Formula & Symmetry & Case & Theory & Result \\
\hline
Hf2PtAu & P21/m & (100) surface, 10.2 Å film & BEEF-vdW & electron work function 4.0 eV \\
Pb3ZrTi2O9 & Pm & N substituting for O (site 8 of 9), 5.56% N & r2SCAN & lattice parameter a 5.814 angstrom; cell length b 4.023 angstrom; cell length c 8.980 angstrom; avg. dopant–NN distance (2 neighbors) 2.118 angstrom; relative change in volume per atom 0.393 % \\
rhombohedral Au4 In2 La1 Sc1 & #166 & - & r2SCAN & lattice parameter a 4.810 angstrom; cell length c 25.67 angstrom \\
Ge1 La4 Sb1 & - & (001)-oriented film, about 9 Å thick (on the ordered crystal's own axes), with As for the outermost Sb & PBEsol & nearest-neighbor distance averaged over all atoms 3.001 angstrom; geometric thickness (center to center of the outermost atoms) 6.611 angstrom; distance from a substituent to the closest unsubstituted atom of the slab 2.919 angstrom \\